Al(CH₃)₂F* fragmentation step giving Al(CH₃)F* + CH₃* on an Mo(321) slab
functional: r2SCAN+rVV10//rev-vdW-DF2
remark: this method puts whole depositions too far uphill
ΔE_r (each adsorbed species calculated separately): -0.65 eV

HCOOH* fragmentation step giving HCO* + OH* on an Ru(101̄5) slab
functional: optB88-vdW//rev-vdW-DF2
remark: not checked against measurements
ΔE_r (each adsorbed species calculated separately): -0.97 eV